Calculated properties

Compound; Symmetry; Method; Remark; Excess enthalpy over a mechanical mixture of Pm-3m CsSnI3 and Pm-3m CsPbI3 [meV/atom]
Cs4Sn3PbI12; Im-3m; optB88-vdW; doubtful: the cell and its end members may not have kept one structure; 0.589